With r²SCAN, we obtain for neutral N_i in Ti3GeN (space group Cmcm) (simulation box of 30 atoms) a DOS within ~0.4 eV of EF of 0.502 states/eV per atom.
Calculations on InGeTe (space group R-3m) with r2SCAN+D3(BJ) yield a lattice constant a of 4.200 Å and a c lattice constant of 36.77 Å.
With HSE06@PBE, we obtain for the (110) facet of zinc cadmium sulfide (Zn2CdS3) (space group Cmc21) (film thickness 17.5 Å) a calculated bandgap energy of 3.05 eV.
With r2SCAN+D3(BJ), we obtain for neutral Se_W (next to 4 S and 2 Se) in NbW3S2Se6 (space group Imm2) (24-atom host supercell, chemical potentials taken from the elemental phases) an energy of formation of 4.33 eV.
With r²SCAN, we obtain for the intermetallic IrNi5Zn4 (101) surface (space group P4/mmm) (film thickness 10.4 Å) an electron work function of 4.34 eV.
With PET-MAD-S 1.6 (machine-learned potential), we obtain for neutral V_Se (site 4 of 4) in Sn2PtS2Se4 (space group P3m1) (36-atom host supercell, chemical potentials taken from the elemental phases) (remark: doubtful: it includes the strain energy of another functional's geometry) an energy of formation of 1.53 eV.
Calculations on the (101) surface of Ti4FeZn (space group P4/mmm) (11.3 Å film) with r²SCAN (remark: doubtful: it includes the strain energy of another functional's geometry) yield a γ_surf of 2.34 J m⁻².
Calculations on t-LaVO4 with HSE yield a formation energy of -3.21 eV atom⁻¹.
Calculations on Lu_Hf (next to 4 S, 1 Se and 1 Te) in ordered HfS1.2Se0.4Te0.4 (space group Cm) (sublattice concentration 1/10) with MACE-MPA-0+D3(BJ) (machine-learned potential) yield an energy of substitution of -0.45 eV.
Calculations on a substitutional vanadium impurity at the tungsten site in barium tungsten oxide (Ba2WO5) (space group Pnma) (sublattice concentration 1/4) with GGA-PBEsol yield a M_tot per cell of 1 μ_B and a maximum spin magnetic moment on a single atom of 0.244 μ_B.
Calculations on titanium oxide (Ti2O3) (space group Immm) with PBEsol+DMFT yield a largest screened d-shell local moment in the paramagnetic phase of 0.172 μ_B and a largest equal-time local magnetic moment of any d shell of 1.341 μ_B.
With PET-OMat-S (machine-learned potential), we obtain for ZrScTi2Ni8Al4 (space group I4/mmm) a formation energy of -0.62 eV atom⁻¹.